Hartree-Fock gives a K substitutional on Ba (K_Ba) in OsBaF6 in R-3m (substitution level 1/4) a net spin moment of the cell of 9 μB and a largest spin moment on one atom of 1.740 μB.
HSE predicts that a Te substitutional on Sb (Te_Sb) in Ga3NPSb in C2 (substitution level 1/5) has a density of states within about 0.4 eV of the Fermi level of 0.109 states/eV per atom.
BEEF-vdW predicts that AgScTe2(101) in P-42_1m (film 15.1 angstroms in thickness) has an ionization energy of 5.27 eV.
GGA-PBEsol predicts that PuTe2(001) in P4/nmm (film 8.7 angstroms in thickness) has a magnetic moment of 1.69 μB per atom.